First-principles data

Within DFT-r2SCAN, the (101̄2) facet of HfZnN₂ in P3m1 is found to have an E_surf of 1.5 J/m². Within DFT-r2SCAN, CdK₄As₂ in R3̄m is found to have a calculated density of 2.59 g cm⁻³, an energy relative to competing phases of -50 meV atom⁻¹ and a cohesive energy of 2.02 eV/atom. Within r²SCAN+rVV10, the (101) facet of Li₂KSbS₄ in I4̄2m (remark: about 1.4 eV more on a face of like energy) is found to have a semilocal EA of 2.73 eV and a semilocal ionisation potential IP = E_vac − E_V of 5.24 eV. Within DFT-r2SCAN, the (130) facet of Ba₄MgC₄N₈F₂ in I4̄ is found to have an E_surf of 0.5 J/m².